DFT results

PtNiGeSi (space group P21/m) was studied in SevenNet-l3i5 (machine-learned potential), where its formation enthalpy equals -0.5 eV atom⁻¹.
Within DFT-PBE, a neutral vacant Nb site (VNb) (5-fold site) in a sheet of niobium pentoxide (28-atom cell) (remark: doubtful) is found to have an ionization potential of 8.7 eV.